First-principles data

formula & space group & functional & heat of formation [eV per atom] \\
\hline
NiAs2O4 & P42/mbc & r2SCAN+U & -1.36 \\